| Formula | Space group | Theory | Remark | Volume [Å³/atom] |
|---|---|---|---|---|
| Ta5Fe4Cu | P4/mmm | HSE06 | doubtful | 15.0 |